r²SCAN gives Ru-for-W substitution at the (112)[1-10] symmetric tilt grain boundary in WSi2 with the C11b structure (areal solute density 1/0.82 nm⁻²) (remark: not checked against measurements) a segregation energy at the most stable site, relative to a substitutional site in bulk WSi2 (negative = favorable segregation) of -0.39 eV.
r²SCAN predicts that S substituting for Si at the coincidence interface of tetragonal WSi2(110) with N-terminated TiN(111) (substituting for Si on the interface plane, one solute atom per 0.71 nm², matched at 4:9 surface cells, rotated by 0.2°, TiN strained by 1.2% and 0.4%) (remark: not checked against measurements; an idealized interface, with no sites tried inside the TiN) has an energy of the segregated solute minus that of the solute on a substitutional site in bulk WSi2 of -1.45 eV.
r²SCAN gives tetragonal WSi2(110) ∥ 3C-SiC(111) (Si-terminated) coincidence interface with Ti on an W site (one solute per 0.71 nm² of interface, lattice-matched at 4:9 surface cells with a 0.2° twist, mismatch strain of -1.7% and -2.5% taken up by SiC) (remark: not checked against measurements; an idealized interface, with no sites tried inside the SiC) a segregation energy at the most stable site, relative to a substitutional site in bulk WSi2 (negative = favorable segregation) of -0.38 eV.